DFT results

We ran PBEsol on r²SCAN geometries on an additional lanthanum atom in the amorphous Na2Si2O5 matrix (mean over cells' lowest sites) (remark: not checked against measurements; a learned potential made the glass; a charge between them is left out, as it didn't stay on the guest) and found that its transition level above valence band (+3/+1) is 2.60 eV.

We ran HSE06 hybrid DFT on Lu(Hf)-W(Hf) in monoclinic HfO2 (in its lowest form at each charge) (remark: not checked against measurements) and found that its transition level above valence band (+1/0) is 3.04 eV, its pressure coefficient of the transition level's height above the valence band (+1/0) is 5 meV/GPa and its pressure coefficient of the transition level's depth below the conduction band (+1/0) is -5 meV/GPa.

We ran r2SCAN meta-GGA on Al(Si)-B(Si) in beta-Si3N4 (in its lowest form at each charge) (remark: its two charges lie on unlike sites or axes; not checked against measurements) and found that its transition level above valence band (0/-1) is 0.18 eV, its pressure coefficient of the transition level's height above the valence band (0/-1) is -12 meV/GPa and its pressure coefficient of the transition level's depth below the conduction band (0/-1) is 26 meV/GPa.

When Bi(Sc) in ordered Sc0.125Al0.875N (space group Cm) (an ordered alloy) is calculated with HSE06 hybrid DFT (remark: spin-orbit coupling matters here, and is left out; a charge may not be stable; the host's gap may be too narrow), the transition level above valence band (0/-1) is 4.87 eV, the transition level below conduction band (0/-1) is 0.48 eV, the transition level above valence band (-1/-2) is 5.07 eV and the transition level below conduction band (-1/-2) is 0.28 eV.

When Ti on Zn's site in zinc-blende ZnS (space group F-43m) (in its lowest form at each charge) is calculated with DD-r²SCAN (remark: not checked against measurements), the transition level above valence band (+2/+1) is 0.80 eV, the pressure coefficient of the transition level's height above the valence band (+2/+1) is -28 meV/GPa and the pressure coefficient of the transition level's depth below the conduction band (+2/+1) is 90 meV/GPa.

We ran HSE06 hybrid DFT on Ti(i) in GaAs (net spin 2 μB at charge +2 and 3 μB at charge +1) and found that its transition level above valence band (+2/+1) is 0.59 eV and its transition level below conduction band (+2/+1) is 0.76 eV.

We ran r²SCAN+rVV10 with spin–orbit coupling on a freestanding 2H-phase WSe2 monolayer with one Se atom replaced by F under 4% in-plane biaxial tension (remark: such values missed their lab check) and found that its transition level above valence band (+1/0) is 0.28 eV, its transition level below conduction band (+1/0) is 0.68 eV and its transition level relative to the vacuum level (+1/0) is -4.98 eV.

When vanadium on the Al site in ordered In0.125Al0.875N (space group Cm) (an ordered alloy, on the 4b site with 4 N neighbours at a mean 1.90 Å) is calculated with r²SCAN with HSE06 band edges (remark: less sure for a partly filled d or f shell; the host's gap may be too narrow; this method missed its lab check), the transition level above valence band (+2/+1) is 1.60 eV, the transition level below conduction band (+2/+1) is 2.93 eV, the transition level above valence band (+1/0) is 2.48 eV, the transition level below conduction band (+1/0) is 2.05 eV, the transition level above valence band (0/-1) is 4.41 eV and the transition level below conduction band (0/-1) is 0.12 eV.

When C(i) in rhombohedral perovskite LaAlO3 is calculated with HSE06 hybrid DFT (remark: r2SCAN misplaces the host's 4f levels; a lower state may be missing; the host's gap may be too narrow; this method missed its lab check), the transition level above valence band (+4/+2) is 2.61 eV, the transition level below conduction band (+4/+2) is 2.87 eV, the transition level above valence band (+2/0) is 3.17 eV, the transition level below conduction band (+2/0) is 2.31 eV, the transition level above valence band (0/-1) is 3.66 eV and the transition level below conduction band (0/-1) is 1.82 eV.

We ran HSE06 hybrid DFT on Be on Ti's site in tetragonal BaTiO3 (space group P4mm) (remark: the perfect host is probably unstable at 0 K; the host's gap is unsure) and found that its transition level above valence band (+2/+1) is 0.73 eV and its transition level below conduction band (+2/+1) is 2.62 eV.

When P(i) in beta-YF3 is calculated with r²SCAN with HSE06 band edges (remark: a lower state may be missing; the carriers may be the host's own; a charge may not be stable; the host's gap may be too narrow), the transition level above valence band (-3/-4) is 9.71 eV and the transition level below conduction band (-3/-4) is 0.55 eV.

When an additional Ni atom in F-doped silica glass (SiOF) with 7% F (mean over cells' lowest sites) is calculated with PBEsol on r²SCAN geometries (remark: not checked against measurements; the glass is a bond-switching model), the transition level above valence band (+2/+1) is 0.69 eV, the transition level above valence band (+1/0) is 3.27 eV and the transition level above valence band (0/-1) is 4.60 eV.

When Tc(Si) in α-quartz SiO2 (space group P3221) (net spin 3 μB at charge 0 and 4 μB at charge -1) is calculated with HSE06 hybrid DFT, the transition level above valence band (0/-1) is 4.98 eV and the transition level below conduction band (0/-1) is 2.84 eV.

We ran HSE06 hybrid DFT on N(i) in ordered Ga0.75Al0.25P (space group P-43m) (an ordered alloy) (remark: a lower state may be missing; this method missed its lab check) and found that its transition level above valence band (0/-1) is 1.26 eV and its transition level below conduction band (0/-1) is 1.03 eV.

We ran r2SCAN meta-GGA on Si(As)-V(B) in zinc blende BAs (in its lowest form at each charge) (remark: not checked against measurements) and found that its transition level above valence band (0/-1) is 0.40 eV, its pressure coefficient of the transition level's height above the valence band (0/-1) is -9 meV/GPa and its pressure coefficient of the transition level's depth below the conduction band (0/-1) is 2 meV/GPa.

When W(i) in ordered Mg0.5Zn0.5Se (space group P-4m2) (an ordered alloy) is calculated with r²SCAN+rVV10 with HSE06 band edges (remark: a lower state may be missing; spin-orbit coupling matters here, and is left out; less sure for a partly filled d or f shell; an unsure finite-size correction; the host's gap may be too narrow), the transition level above valence band (+3/+2) is 0.95 eV and the transition level below conduction band (+3/+2) is 1.99 eV.